HSE06 + spin-orbit coupling predicts that Ge/MgS, coherently strained to (110)-oriented MgS0.6875Se0.3125 has an Ev(Ge) - Ev(MgS) of 3.26 eV, a calculated bandgap of Ge of 0.429 eV and a calculated bandgap of MgS of 4.34 eV.

r2SCAN+rVV10 with HSE06 band edges predicts that a tetragonal Mo3B2 (100)/cubic MgSe2 (110) Schottky contact (remark: this method failed a lab check: a barrier's change between two metals on one substrate) has an n-type Schottky barrier height of 1.24 eV and a p-type Schottky barrier height of 1.42 eV.

r2SCAN gives Ag2GaAlS4 (I-4) a magnetic moment per atom of 0.00 μ_B/atom.

r2SCAN+rVV10 predicts that fcc Cu (111) covered by cubic ScSb (100), fit 2 has a work of separation of 1.86 J/m^2, a shortest interatomic distance across the interface of 2.54 Å and an interfacial contact potential of -0.613 eV.

r2SCAN+rVV10 gives rhombohedral NaHF2 (01-12) covered by cubic NiAl (110) (remark: this method failed a lab check: work of separation) a work of separation of 0.403 J/m^2.

HSE06 with spin-orbit coupling where it matters, over all directions predicts that Ba3Sn2P4 (P2_1/c) has a conduction-band effective mass of 0.42 m₀.

r2SCAN+rVV10 gives Fd-3m YNi2(100) on Pbcn Mo2C(111), fit 2 a work of separation of 3.94 J/m^2, a shortest interatomic distance across the interface of 1.89 Å and an interfacial contact potential of -0.00676 eV.

r2SCAN+rVV10 gives Fm-3m Pd(111) on P-421m BaSe3(100) a shortest interatomic distance across the interface of 2.34 Å and an interface dipole potential of -0.0739 eV.

r2SCAN+rVV10 predicts that trigonal CaSb2O6 (11-20) covered by M-LiTa3O8 (010) has a work of separation of 2.03 J/m^2, a shortest interatomic distance across the interface of 1.96 Å and an interface dipole potential of -0.0906 eV.

r2SCAN+rVV10 gives cubic SrTiO3 (100) covered by cubic ZnAl2O4 (100), fit 2 a work of separation of 2.36 J/m^2, a shortest interatomic distance across the interface of 1.87 Å and an interface dipole potential of 1.56 eV.

r2SCAN with HSE06 band edges predicts that the Ru/AlP (110) interface (remark: this method failed a lab check: a barrier's change between two contacts on one III–V crystal; this method failed a lab check: a barrier's change between two nitrides or other such compounds on Si or Ge) has an n-type Schottky barrier height of 0.600 eV and a p-type Schottky barrier height of 1.66 eV.

r2SCAN+rVV10 with HSE06 band edges gives the tetragonal GeO2 (110)/monoclinic AlWO4 (20-1) interface an Ev(GeO2) - Ev(AlWO4) of -0.906 eV and an Ec(GeO2) - Ec(AlWO4) of 0.513 eV.